Computed values

Calculations on B1 indium arsenide (under biaxial strain of -2% in the (001) plane) with HSE06 yield a computed band gap of 0.0 eV. When unstrained InAs (zinc blende, F-43m) is measured, the band gap is 0.36 eV.

With SOGGA, we obtain for In3AlP2Sb2 [Pmm2] a volume of 28 Å³/atom.